Simulation summary

Crystal  Space group  Case  Theory  Computed energy band gap [eV]  experiment
Bi2Te3 (bismuth telluride)  R-3m  +1.6% biaxial strain in the (0001) plane  HSE06@PBE  0.44  unstrained Bi2Te3 (R-3m): band gap 0.15 eV (300 K)
CuPt-ordered InGaP2  R3m  -2% biaxial strain in the (0001) plane  LDA (VWN)  0.42  unstrained InGaP2 (CuPt-ordered, R3m): band gap 1.8 eV (298 K, spontaneously ordered sample, approximate value)